Calculated properties

Compound & Case & Theory & Remark & Result \\
\hline
α-cristobalite SiO2(101) with 4.9 single silanols per nm² & HfCl4 adsorbed on a full inhibitor layer of (dimethylamino)trimethylsilane (bound by SiMe3(NMe2) + H* → SiC3H9* + C2H7N; 2.5 per nm²), 1.63 nm² cell, gas at 10 Pa & transition-state theory on HSE06-D3(BJ)//r²SCAN+rVV10 & not checked against measurements; with estimated vibrations & log10(equilibrium coverage) of the molecularly adsorbed species at 250 °C, as a fraction of sites and with reactions neglected -8.7 \\
amorphous HfO₂ with 6.7 OH/nm² & reaction [C2H5O]* + Hf(NEtMe)4 → NEtMe* + [C2H5O]Hf(NEtMe)3 (Hf(NEtMe)4 = tetrakis(ethylmethylamido)hafnium) at a full inhibitor layer of ethanol (bound by EtOH + OH* → C2H5O* + H2O; 5.9 per nm²), less one molecule per cell,, in-plane cell area 1.19 nm², pressure of the gas 10 Pa & transition-state theory on HSE06-D3(BJ)//r²SCAN+rVV10 & not checked against measurements; from a constrained structure, not a true saddle; one patch of a glass that a learned potential made; with estimated vibrations & log10 k_r (reverse reaction, k_r in s⁻¹) at 250 °C -3.7; log10 of the reaction probability at 250 °C -20.3 \\
amorphous Si3N4 with 4.3 NH2 and 4.3 NH per nm² & reaction C2H2N3* + H2O → triazole + OH* at a full inhibitor layer of 1,2,4-triazole (bound by triazole + NH2* → C2H2N3* + NH3; 3.4 per nm²), 1.16 nm² cell, gas at 10 Pa & transition-state theory on ωB97M-V//r²SCAN+rVV10 & r2SCAN+rVV10 missed its lab check on layers' densities and losses; its edge-sharing tetrahedra may be unusually reactive; one patch of a glass that a learned potential made; the slab has a lower form & Arrhenius activation energy for product desorption into the gas phase at 250 °C 0.98 eV; common logarithm of k_des in s⁻¹ for the volatile product at 250 °C 7.3 \\
pristine Cu(111) & reaction RuO4 → RuO3* + O* at a full inhibitor layer of butyltrihydroxysilane (bound by Si(nBu)(OH)3 → SiC4H11O3* + ½ H2; 5.4 per nm²), in-plane cell area 1.48 nm², pressure of the gas 10 Pa & transition-state theory on optB88-vdW//r²SCAN+rVV10 & not checked against measurements; a higher saddle may lie on the way; from a constrained structure, not a true saddle; the inhibitors move aside, over an unknown barrier; the product can fall back, so it assumes a further step that takes 1 s; the reference layer relaxed to a lower form; with estimated vibrations & log10 of the net rate per site in s⁻¹ at 150 °C, ignoring competing reactions -43.3; log10 of the net rate per site in s⁻¹ at 250 °C, ignoring competing reactions -37.4; log10 of the net rate per site in s⁻¹ at 350 °C, ignoring competing reactions -33.3 \\
clean TiN(100) & reaction [C3H5O]* + Ru(tmm)(CO)3 → [C3H5O]Ru(tmm)(CO)2* + CO (Ru(tmm)(CO)3 = tricarbonyl(trimethylenemethane)ruthenium) at a full inhibitor layer of acetone (bound by acetone → C3H5O* + ½ H2; 3.4 per nm²), in-plane cell area 1.78 nm², pressure of the gas 10 Pa & transition-state theory on optB88-vdW//r²SCAN+rVV10 & not checked against measurements; a higher saddle may lie on the way; from a constrained structure, not a true saddle; its electronic state is in doubt; the constraint may raise the top; the true top may be higher; with estimated vibrations & log10 of the net rate per site in s⁻¹ at 150 °C, ignoring competing reactions -27.7; log10 of the net rate per site in s⁻¹ at 250 °C, ignoring competing reactions -22.9; log10 of the net rate per site in s⁻¹ at 350 °C, ignoring competing reactions -19.6 \\
a-WO₃ with 4.1 OH/nm² (W native oxide model) & reaction O-[C5H13O2Si]* + MoCl5 → O-MoCl4* + [C5H13O2Si]Cl at a full inhibitor layer of trimethoxy(propyl)silane (bound by Si(nPr)(OMe)3 + H* → SiC5H13O2* + CH4O; 2.0 per nm²), less one molecule per cell,, 1.46 nm² surface unit cell & rev-vdW-DF2//r²SCAN+rVV10 & not checked against measurements; an unconfirmed saddle; one patch of a glass that a learned potential made & ΔE_TS (vs. separated reactants) 0.60 eV; activation energy from the adsorbed state 1.46 eV \\
amorphous Al2O3 with 7.2 F per nm² & bis(ethylcyclopentadienyl)ruthenium adsorbed on a full inhibitor layer of aniline (bound by aniline → aniline*; 0.9 per nm²), 1.11 nm² cell & transition-state theory on ωB97M-V//r²SCAN+rVV10 & not checked against measurements; one patch of a glass that a learned potential made; the slab has a lower form; with estimated vibrations & Arrhenius activation energy of molecular desorption at 250 °C 0.87 eV; log10(k_des/s⁻¹) for molecular desorption at 150 °C 7.9; log10(k_des/s⁻¹) for molecular desorption at 250 °C 9.9; log10(k_des/s⁻¹) for molecular desorption at 350 °C 11.2 \\
pristine W(110) & reaction [C4H9S]* + HfCl4 → Cl* + [C4H9S]HfCl3 at a full inhibitor layer of butanethiol (bound by BuSH → C4H9S* + ½ H2; 6.1 per nm²), 1.48 nm² surface unit cell & r²SCAN+rVV10 & not checked against measurements; the top may be a constrained point on the way into the layer & ΔE_TS (vs. separated reactants) 3.58 eV \\